{"formula": "Y3CoTe", "sg": "P21/m", "case": "(010) surface, 9.7 Å film", "xc": "LDA", "workfunction [eV]": 3.29}